Simulation summary

Zn₅AlSeTe₅ [#39], pair arrangement: intermediate by PET-MAD-S 1.6+D3(BJ) (machine-learned potential) → pair interaction energy (negative = attractive) 0.842 eV
VGdO₃ [#62] by r2SCAN+SOC (remark: not the ground state) → total magnetic moment per atom 1.79 μ_B/atom
Zn₂PSb₂As [#9] by PBEsol → DOS within ~0.4 eV of EF 0.186 states/eV per atom, ΔH_mix relative to Zn₂PSb₃ (Cmc21) and Zn₂PAs₃ (Cmc21) -3.491 meV per atom
Sn₃TiS₆Se₂ [#166], tellurium-for-selenium substitution (TeSe), site fraction 1/4 by r2SCAN → energy of substitution 0.56 eV
Cu₈U₃ScSi₈ [#107] by r2SCAN → total magnetic moment per atom 0.37 μ_B/atom
PdPt₃Ca₂Si₄ [#21], neutral palladium antisite on the platinum site (PdPt) (4-fold site), 30-site supercell by r2SCAN → DOS within ~0.4 eV of EF 0.399 states/eV per atom
ZrHfAsP [#186], sodium-for-zirconium substitution (NaZr), site fraction 1/8 by r2SCAN+SOC (remark: doubtful: it includes the strain energy of another functional's geometry) → energy of substitution 2.49 eV
CoPd2Ni9 [P4/mmm], neutral Pd-on-Ni antisite (site 2 of 4), 48-atom cell, from the pure elements by PET-OMat-S (machine-learned potential) → E_f 0.14 eV